r2SCAN+rVV10 predicts that a (11-1)-oriented ζ-Nb2O5 surface has a surface energy of 1.11 J/m2.
r²SCAN predicts that a (012)-oriented HfSc2MgCa2O8 surface (space group #14) (remark: may be polar) has a surface energy of 1.56 J/m2.
r²SCAN gives a (111)-oriented W3TaZn4Sr4Ba4O24 surface (space group #215) a surface energy of 1.05 J/m2.
r2SCAN+rVV10 gives the (021) surface of Cu2ZnSnTe3Se (space group Cm) a surface energy of 0.49 J/m2.
r²SCAN predicts that a (110)-oriented double perovskite MgSr2TeO6 surface (space group #87) has a surface energy of 1.41 J/m2.
r²SCAN gives the (212) face of lithium zinc nitride Li13Zn11N12 (space group #1) a surface energy of 0.92 J/m2.
GGA-PBEsol predicts that the (110) face of titanium aluminum germanide Ti2Al5Ge (space group #65) has a surface energy of 1.52 J/m2.
r²SCAN predicts that a (110)-oriented OsSeS surface (space group #198) has a surface energy of 1.56 J/m2.
r²SCAN gives a (116)-oriented AlOsRe4WV3 surface (space group #139) a surface energy of 3.54 J/m2.
r2SCAN+rVV10 gives a (0001)-oriented Y2C electride surface a surface energy of 0.98 J/m2.
r2SCAN+U gives a (101)-oriented TiO5S surface (space group #85) a surface energy of 0.55 J/m2.
r²SCAN gives a (01-12)-oriented delafossite CuYO2 surface (space group #166) a surface energy of 0.81 J/m2.
r²SCAN gives a (100)-oriented intermetallic Ta2Co5Rh surface (space group #123) a surface energy of 2.73 J/m2.
r²SCAN gives the (211) face of zirconium molybdenum germanide Zr4MoGe3 (space group #140) a surface energy of 1.91 J/m2.
r²SCAN predicts that the (010) face of hafnium zirconium nitride Hf5Zr2N2 (space group #12) has a surface energy of 1.70 J/m2.
r²SCAN predicts that the (102) surface of MgZn3Te4 (space group I-42m) has a surface energy of 0.33 J/m2.
r²SCAN gives the (101) surface of Na8SrZnW2N8 (space group P1) (remark: perhaps lowered by a distortion) a surface energy of 0.49 J/m2.
r²SCAN gives a (010)-oriented LaBaSiO3N surface (space group #19) (remark: perhaps lowered by a distortion) a surface energy of 1.10 J/m2.
r²SCAN gives the (10-12) face of hafnium indium nitride Hf2InN (space group #194) a surface energy of 1.69 J/m2.
r²SCAN predicts that a (10-1)-oriented intermetallic Li2Pd2Be surface (space group #6) has a surface energy of 0.88 J/m2.
r²SCAN predicts that a (013)-oriented intermetallic Y2Zn surface (space group #62) has a surface energy of 1.21 J/m2.
r²SCAN predicts that a (213)-oriented Al2CO surface (space group #122) (remark: may be polar) has a surface energy of 2.36 J/m2.
r²SCAN predicts that a (211)-oriented intermetallic Ti4AgGa7Al4 surface (space group #71) has a surface energy of 1.27 J/m2.
r²SCAN gives the (10-10) surface of MgZnO2 (space group P3m1) a surface energy of 1.31 J/m2.